DFT results

Formula  Symmetry  Case  Theory  Surface energy [J/m²]
Mg2B  R3m  (0001) surface, ending in Mg over Mg and 2 B  r2SCAN meta-GGA  0.69
TmRhGe  Pnma  (100) slab, outermost layer half a layer of Tm, subsurface Rh  r2SCAN meta-GGA  1.72
half-Heusler MgNiBi  F-43m  (100) surface, ending in half a plane of Ni over MgBi  r2SCAN meta-GGA  1.05
Li2PtIn  F-43m  (110) slab, outermost layer Li2PtIn, subsurface Li2PtIn  r2SCAN meta-GGA  0.93
ZnIn2SnAs4  I-42m  (001) slab, outermost layer half a layer of In, subsurface 2 As  r²SCAN+rVV10  0.94
Y2RuZn  P4/mmm  (102) slab, outermost layer Y, subsurface RuZn  r2SCAN meta-GGA  1.26
Mo4CrSi3  I4/mcm  (101) slab, outermost layer Mo, subsurface Si  r2SCAN meta-GGA  2.42
NdRuAsO  P4/nmm  (100) surface, ending in NdRuAsO over NdRuAsO  r2SCAN meta-GGA  1.56
NdPd2Si2  I4/mmm  (103) slab, outermost layer Pd, subsurface Si  r2SCAN meta-GGA  1.30
stannite Cu2CdSiTe4  I-42m  (110) surface, ending in half a plane of Cu over Te  r²SCAN+rVV10  0.66
SrAu2  Imma  (001) slab, outermost layer Sr, subsurface 2 Au  r2SCAN meta-GGA  0.89
InOF  Fddd  (011) slab, outermost layer half a layer of F, subsurface O  r2SCAN meta-GGA  0.85
berthierite (FeSb2S4)  -  (103) slab, outermost layer S, subsurface Fe2SbS  r2SCAN meta-GGA  0.26
In2Se  Pnnm  (010) slab, outermost layer half a layer of In, subsurface Se, In, In, Se, In, In, Se, In, In, Se and 2 In  r²SCAN+rVV10  0.33
CaCoN3  C2/m  (11-1) surface, ending in N over N and CaCoN  r2SCAN meta-GGA  0.39
Co3Ga2Ge2  Immm  (101) slab, outermost layer Ge, subsurface Co  r2SCAN meta-GGA  1.22